ωB97M-V//r2SCAN+rVV10 gives the reaction O-H* + Ru(EtCp)2 → O-Ru(EtCp)* + EtCpH (Ru(EtCp)2 = bis(ethylcyclopentadienyl)ruthenium) at a full inhibitor layer of (tert-butyl)(dimethylamino)dimethylsilane (bound by SiMe2(tBu)(NMe2) + H* → SiC6H15* + C2H7N; 0.7 per nm²) on methylated amorphous SiO2 with 2.8 Si-CH3/nm² and 1.4 OH/nm² (model of SiOCH) (1.45 nm² supercell) (remark: not checked against measurements; one patch of a glass that a learned potential made; the slab may have a lower form) a transition-state energy (relative to the separated reactants) of 1.98 eV, an activation barrier (from the adsorbed state) of 2.91 eV, a shift of the transition-state energy by the inhibitor (inhibited less uninhibited surface, each at its best site) of 0.53 eV, a reaction energy (from the separated reactants to the adsorbed products) of 1.12 eV and a reaction energy (from the separated reactants to the separated products) of 2.47 eV.